Calculated properties

compound  space group  case  method  remark  result
MgY3O  Pm-3m  -  GGA-PBEsol  -  density of states N(E) averaged over approximately EF ± 0.2 eV 0.627 states/eV per atom; G_Hill 50.31 GPa; E_Hill 122.8 GPa; elastic tensor component C11 133.5 GPa; elastic tensor component C12 43.17 GPa; elastic tensor component C44 54.06 GPa
BaNiPF  P4/nmm  -  r²SCAN  -  density of states N(E) averaged over approximately EF ± 0.2 eV 0.377 states/eV per atom
TaN (tantalum(III) nitride)  P6̄2m  under biaxial strain of +1.6% in the (0001) plane, other dimensions fixed  r²SCAN+D3(BJ)+SOC  -  density of states N(E) averaged over approximately EF ± 0.2 eV 0.091 states/eV per atom; energy relative to the unstrained structure 13.91 meV atom⁻¹; average in-plane stress (σxx + σyy)/2 (tensile > 0) 12.00 GPa
HfAuAl  P6₃/mmc  -  DFT-LDA  -  density of states N(E) averaged over approximately EF ± 0.2 eV 0.751 states/eV per atom
MoPt₂Ag  P4/mmm  -  GGA-PBEsol  -  density of states N(E) averaged over approximately EF ± 0.2 eV 0.546 states/eV per atom; mean Fermi velocity ⟨vF⟩ 5.519 10⁵ m/s; G_Hill 96.81 GPa; E_Hill 253.9 GPa; elastic tensor component C11 411.6 GPa; elastic tensor component C12 105.4 GPa
Zr₆GaSb  Pm3̄  -  HISS  -  density of states N(E) averaged over approximately EF ± 0.2 eV 0.978 states/eV per atom
CrAu₅  P4/mmm  -  DFT-LDA  not the ground state  density of states N(E) averaged over approximately EF ± 0.2 eV 0.609 states/eV per atom; spin polarization around the Fermi energy 37.22 %; maximum local spin moment 3.430 μ_B
ZrIn2Al  I-4m2  -  GGA-PBEsol  -  density of states N(E) averaged over approximately EF ± 0.2 eV 0.358 states/eV per atom; mean Fermi velocity ⟨vF⟩ 6.082 10⁵ m/s; G_Hill 62.77 GPa; E_Hill 154.2 GPa; elastic tensor component C11 159.2 GPa; elastic tensor component C12 87.71 GPa
CaY₂Au₃  P4/mmm  -  rev-vdW-DF2  -  density of states N(E) averaged over approximately EF ± 0.2 eV 0.675 states/eV per atom
Ga2Al2N3As  Pmm2  -  HSE  -  density of states N(E) averaged over approximately EF ± 0.2 eV 0.053 states/eV per atom
V₂AlZn₅  C222  -  HSE12s  -  density of states N(E) averaged over approximately EF ± 0.2 eV 0.271 states/eV per atom; spin polarization around the Fermi energy -85.01 %; maximum local spin moment 2.539 μ_B
YZnBC  P4/nmm  -  HSE  -  density of states N(E) averaged over approximately EF ± 0.2 eV 0.257 states/eV per atom; G_Hill 77.14 GPa; E_Hill 190.8 GPa; elastic tensor component C11 215.4 GPa; elastic tensor component C12 97.65 GPa; elastic tensor component C13 47.54 GPa
Ni₃Zn₃Si  R3̄m  -  vdW-DF-C09  doubtful  density of states N(E) averaged over approximately EF ± 0.2 eV 0.473 states/eV per atom
KSi (potassium monosilicide)  P3m1  -  DFT-LDA  -  density of states N(E) averaged over approximately EF ± 0.2 eV 0.374 states/eV per atom; mean Fermi velocity ⟨vF⟩ 3.720 10⁵ m/s
Rb₂WOCl₅  I4mm  +0.75% [001] uniaxial strain  HSE  -  density of states N(E) averaged over approximately EF ± 0.2 eV 0.427 states/eV per atom
CaCu₄Bi₂  R3̄m  -  r²SCAN  -  density of states N(E) averaged over approximately EF ± 0.2 eV 0.291 states/eV per atom
Y₃AlN  Pm3̄m  under biaxial strain of +1.6% in the (111) plane, other dimensions fixed  TM  -  density of states N(E) averaged over approximately EF ± 0.2 eV 0.423 states/eV per atom; energy relative to the unstrained structure 7.498 meV atom⁻¹; average in-plane stress (σxx + σyy)/2 (tensile > 0) 3.487 GPa
SrCaCuGa  Amm2  fixed SrCaPdGa cell  HISS  -  density of states N(E) averaged over approximately EF ± 0.2 eV 0.621 states/eV per atom; mean Fermi velocity ⟨vF⟩ 5.033 10⁵ m/s
HfNbRh₆  P4/mmm  -  r²SCAN+SOC  -  density of states N(E) averaged over approximately EF ± 0.2 eV 0.602 states/eV per atom
Zr₂P₂O  C2/m  -  HISS+SOC  -  density of states N(E) averaged over approximately EF ± 0.2 eV 0.054 states/eV per atom
CrSi  P213  -  DFT-LDA  -  density of states N(E) averaged over approximately EF ± 0.2 eV 1.047 states/eV per atom
NiAs-type scandium monotelluride  -  +2% [11̄00] uniaxial strain  GGA-PBEsol  -  density of states N(E) averaged over approximately EF ± 0.2 eV 0.804 states/eV per atom
Y2CuAg  Amm2  -  SOGGA  -  density of states N(E) averaged over approximately EF ± 0.2 eV 0.882 states/eV per atom; mean Fermi velocity ⟨vF⟩ 3.156 10⁵ m/s
LaYGe₂  Amm2  -  DFT-LDA  -  density of states N(E) averaged over approximately EF ± 0.2 eV 0.671 states/eV per atom; mean Fermi velocity ⟨vF⟩ 3.494 10⁵ m/s